Calculated properties

[HSE06 on r²SCAN geometries] non-crystalline In-Ga oxide of metal composition In:Ga = 2:1, In atom (bonded to 5 O; to 6 O without the defect; 2.39 Å from the defect) at an O vacancy (charge 0; the missing O was bonded to 2 In and 1 Ga; nearest metals In at 1.7 Å, Ga at 1.9 Å, In at 2.4 Å, In at 3.4 Å and In at 3.4 Å) (remark: such values missed their lab check, which had only other elements; a learned potential made the glass; it may ionize in a larger cell; the sign means little, as η is near 1): quadrupole coupling C_Q of ¹¹⁵In = -279 MHz